Simulation summary

Calculations on HfScN2 (#129) (4 + 4 superlattice) with DFT-LDA yield a ρ of 9.485 g/cc, a mean NN distance of 2.186 Å, a cell length a of 3.145 Å, a lattice constant c of 17.81 Å, an average distance d_avg from Sc to the 6 nearest atoms of 2.224 Å and an average distance d_avg from Hf to the 6 nearest atoms of 2.225 Å.

Calculations on HfZrS2TeSe (P3m1) (2 + 2 superlattice) with r2SCAN meta-GGA yield a density of states within about 0.4 eV of the Fermi energy of 0.144 states/eV per atom.

Calculations on a nanosheet of platinum(IV) oxide (two layers, parallel, O over O) with PBE+D3(BJ) yield a conduction band minimum below the vacuum level of 5.39 eV.

With PET-OMat-S+D3(BJ) (machine-learned potential), we obtain for LaYO3 (P-3m1) (2 + 2 superlattice) a volume per atom of 14.8 Å^3/atom.

With revPBE, we obtain for ZrWSn2Se8 (C2/m) a density of states within about 0.4 eV of the Fermi energy of 0.468 states/eV per atom.

Calculations on Mg2SSe (Pmc21) with PET-MAD-S 1.6 (machine-learned potential) yield a volume per atom of 24.5 Å^3/atom.

Calculations on Cu2ZnSnSe2S2 (P-4) (2 + 2 superlattice) with DFT (PBEsol) yield a ρ of 5.264 g/cc, a mean NN distance of 2.340 Å, a cell length a of 5.517 Å, a lattice constant c of 11.05 Å, an average distance d_avg from S to the 4 nearest atoms of 2.340 Å and an average distance d_avg from Se to the 4 nearest atoms of 2.450 Å.

With PBE+D3(BJ), we obtain for a nanosheet of Sb2SeTe2 (two layers, parallel, Te over Te) a cell length a of 4.172 Å, a mean NN distance of 2.951 Å, a thickness between the outermost atoms of 17.05 Å and a spacing d between monolayer centers in the bilayer of 9.792 Å.